First-principles data

Within binary-encounter-Bethe (BEB) theory on G0W0 levels//ωB97X-D3(BJ), gaseous Mo(EtCp)(CO) (name: carbonyl(ethylcyclopentadienyl)molybdenum) (remark: not checked against measurements) is found to have a total electron-impact ionization cross section at 50 eV of 28.0 Å², a total electron-impact ionization cross section at 70 eV of 29.1 Å², a total electron-impact ionization cross section at 100 eV of 28.1 Å², a total electron-impact ionization cross section at 200 eV of 22.1 Å², a total electron-impact ionization cross section at 500 eV of 12.9 Å² and a total electron-impact ionization cross section at 1000 eV of 7.81 Å².
gaseous Co(NO) (name: nitrosylcobalt) was studied in binary-encounter-Bethe (BEB) theory on Hartree-Fock orbitals with an ωB97M-V threshold (remark: not checked against measurements; its ionization threshold is unsure; Hartree-Fock's electronic state differs from DFT's, so it's rougher; a ground state's spin is unsure; spin-contaminated; lacks the spin-orbit correction), where its total electron-impact ionization cross section at 50 eV equals 6.28 Å², its total electron-impact ionization cross section at 70 eV equals 6.77 Å², its total electron-impact ionization cross section at 100 eV equals 6.84 Å², its total electron-impact ionization cross section at 200 eV equals 5.98 Å², its total electron-impact ionization cross section at 500 eV equals 3.93 Å² and its total electron-impact ionization cross section at 1000 eV equals 2.52 Å².
gaseous Nb(O)Me (name: methyloxoniobium) was studied in binary-encounter-Bethe (BEB) theory on G0W0 levels//ωB97X-D3(BJ) (remark: not checked against measurements), where its total electron-impact ionization cross section at 50 eV equals 10.6 Å², its total electron-impact ionization cross section at 70 eV equals 11.0 Å², its total electron-impact ionization cross section at 100 eV equals 10.7 Å², its total electron-impact ionization cross section at 200 eV equals 8.44 Å², its total electron-impact ionization cross section at 500 eV equals 4.97 Å² and its total electron-impact ionization cross section at 1000 eV equals 3.02 Å².
Within binary-encounter-Bethe (BEB) theory on Hartree-Fock orbitals with an ωB97M-V threshold, gaseous Mg(tBu)2 (name: bis(tert-butyl)magnesium) (remark: not checked against measurements) is found to have a total electron-impact ionization cross section at 50 eV of 24.2 Å², a total electron-impact ionization cross section at 70 eV of 25.2 Å², a total electron-impact ionization cross section at 100 eV of 24.2 Å², a total electron-impact ionization cross section at 200 eV of 18.8 Å², a total electron-impact ionization cross section at 500 eV of 10.8 Å² and a total electron-impact ionization cross section at 1000 eV of 6.52 Å².
gaseous PbMe (name: methyllead) was studied in binary-encounter-Bethe (BEB) theory on G0W0 levels//ωB97X-D3(BJ) (remark: not checked against measurements; too low, as an outer core shell is left out), where its total electron-impact ionization cross section at 50 eV equals 8.84 Å², its total electron-impact ionization cross section at 70 eV equals 8.57 Å², its total electron-impact ionization cross section at 100 eV equals 7.76 Å², its total electron-impact ionization cross section at 200 eV equals 5.59 Å², its total electron-impact ionization cross section at 500 eV equals 3.06 Å² and its total electron-impact ionization cross section at 1000 eV equals 1.80 Å².
gaseous SiMe(NMe2)2 (name: bis(dimethylamido)(methyl)silicon) was studied in binary-encounter-Bethe (BEB) theory on G0W0 levels//ωB97X-D3(BJ) (remark: not checked against measurements), where its total electron-impact ionization cross section at 50 eV equals 23.4 Å², its total electron-impact ionization cross section at 70 eV equals 24.4 Å², its total electron-impact ionization cross section at 100 eV equals 23.5 Å², its total electron-impact ionization cross section at 200 eV equals 18.3 Å², its total electron-impact ionization cross section at 500 eV equals 10.6 Å² and its total electron-impact ionization cross section at 1000 eV equals 6.39 Å².
gaseous IrH(chd) (name: (1,3-cyclohexadiene)hydridoiridium) was studied in binary-encounter-Bethe (BEB) theory on G0W0 levels//ωB97X-D3(BJ) (remark: not checked against measurements), where its total electron-impact ionization cross section at 50 eV equals 23.3 Å², its total electron-impact ionization cross section at 70 eV equals 24.1 Å², its total electron-impact ionization cross section at 100 eV equals 23.2 Å², its total electron-impact ionization cross section at 200 eV equals 18.2 Å², its total electron-impact ionization cross section at 500 eV equals 10.6 Å² and its total electron-impact ionization cross section at 1000 eV equals 6.39 Å².
Within binary-encounter-Bethe (BEB) theory on G0W0 levels//ωB97X-D3(BJ), gaseous Ir(NH2)3 (name: triamidoiridium) (remark: not checked against measurements) is found to have a total electron-impact ionization cross section at 50 eV of 16.7 Å², a total electron-impact ionization cross section at 70 eV of 17.4 Å², a total electron-impact ionization cross section at 100 eV of 16.8 Å², a total electron-impact ionization cross section at 200 eV of 13.3 Å², a total electron-impact ionization cross section at 500 eV of 7.85 Å² and a total electron-impact ionization cross section at 1000 eV of 4.76 Å².